DFT results

[HSE06 ΔSCF on r2SCAN+rVV10 geometries] bare (110) face of InP, surface P atom (bonded to 3 In, and to F of the adsorbate; 0.4 Å below the adsorbate-free surface's top heavy atom) beside reacted F2 (split into F (on P) and F (on In)), at a coverage of 0.68/nm² (remark: its lab check passed, but had no case like this; other products may be lower): core-level P 2p3/2 binding energy (from the vacuum level of the adsorbate-free surface, calibrated to one measured line) = 135.35 eV, core-level P 2p3/2 binding-energy shift (relative to the substrate's own line) = 2.01 eV